{"compound": "gas-phase ligand exchange MgCp2 + AlCl3 → MgCpCl + AlCpCl2", "method": "ωB97X-D3(BJ)", "d(Mg-C) for the reacting bond of reactant 1 [Å]": 2.32, "Mayer bond order of the reacting Mg-C bond in the first reactant": 1.33, "Hirshfeld atomic charge on magnesium in reactant 1 [e]": 0.49, "second reactant's reacting Al–Cl bond length [Å]": 2.07, "Mayer bond order of the second reactant's reacting aluminum–chlorine bond": 1.27, "aluminum partial charge in reactant 2 (Hirshfeld scheme) [e]": 0.54}